First-principles data

crystal	symmetry	case	functional	remark	IP [eV]
orthorhombic K₂Pd₃Te₄	Fmmm	(001) face, 13.5 Å thick	GGA-PBEsol	-	3.48
BeZnTe₂	-	(010) film, thickness ≈ 8 Å, indexed as {11-20} in the underlying hexagonal cell, S substituted for the outermost Te	GGA-PBEsol	-	5.65
hexagonal In₂AlAs₃	P6₃mc	(101̄0) face, 3.6 Å thick	GGA-PBEsol	-	5.14
SrHOI	Pnma	(010) surface, 4.2 Å film	HSE12+SOC	-	6.69
Mg2Zn3S5	I-4m2	(100) surface, 7.7 Å film	GAM	-	6.36
trigonal SrPb₂Te₃	P3̄m1	(112̄0) face, 4.6 Å thick	r²SCAN	-	5.04
BaSn2Te3	P-1	(010) surface, 14.0 Å film	HSE12s	-	5.60
orthorhombic ordered Hg₀.₅Zn₀.₅S	Pna2₁	(100) face, 10.2 Å thick	HSE12s	-	6.47
monoclinic BiSb₅SeTe₈	Cm	sheet, 1L	HSEsol	doubtful	5.27
tetragonal PdTeI	P4₂/mmc	(001) face, 11.2 Å thick	r2SCAN+SOC	-	5.45
BaAl2Te4	P4/nbm	(100) surface, 8.4 Å film	r²SCAN	-	5.81
tetragonal CsKS	P4/nmm	(100) face, 7.6 Å thick	HSE	-	3.32
tetragonal LaZnPO	P4/nmm	(100) face, 6.0 Å thick	GGA-PBEsol	-	3.81
KNa2VSe4	-	(100) film, about 11 Å thick (on the ordered crystal's own axes)	LDA	-	5.57
MgSnBi2	I-42d	(110) surface, 9.5 Å film	GGA-PBEsol	-	4.42
rhombohedral MgPb₂Sn₂S₅	R3m	(112̄0) face, 4.0 Å thick	LDA	-	5.00